First-principles data

H3PO4-promoted Si–N hydrolysis of the silicon nitride model cluster Si(NH2)(OH)2-NH2 in water, extra explicit waters: 3, etchant: 1 M, mechanism: associative by ωB97M-V/C-PCM//B3LYP-D4 (remark: this method missed its lab check; the change with temperature is unreliable; ωB97M-V's Si-N barriers are far below those from measured etch rates) -> log10(k_Eyring/s⁻¹) per bond at 80 °C with 1 mol/L etchant 9.9, log10(k_Eyring/s⁻¹) per bond at 160 °C with 1 mol/L etchant 8.8
rupture of the Si–N linkage of the Si(OH)2-NH moiety in a ring-shaped silicon nitride model cluster, Si(OH)2NH(SiH2NH)2, by the HF2⁻ ion in water, extra explicit waters: 3, etchant: 1 M, mechanism: associative by LC-ωPBE-D3(BJ)/SMD//B3LYP-D4 (remark: this method missed its lab check; the change with temperature is unreliable; ωB97M-V's Si-N barriers are far below those from measured etch rates) -> log10(k_Eyring/s⁻¹) per bond at 80 °C with 1 mol/L etchant 1.8